First-principles data

When N_O (next to 2 Pt and 1 Ti) in PtTiO₄ (space group I4₁md, tetragonal) (1 in 24) is calculated with r²SCAN+D3(BJ)-ATM, the net spin moment of the cell is 1 μB and the largest spin moment on one atom is 0.629 μB.

We ran DFT-PBEsol on GaAl₃In₂N₆ (space group Pm, monoclinic) and found that its mean electron effective mass is 0.19 electron masses.